[MACE-MPA-0 (machine-learned potential)] Ba4 Cu1 Pt2 Sb4 Zn1 (Imm2) (remark: doubtful: the cell and its end members may not have kept one structure): E_mix (ref. Ba2PtCuSb2 and Ba2PtZnSb2, both P-6m2) = -11.90 meV atom⁻¹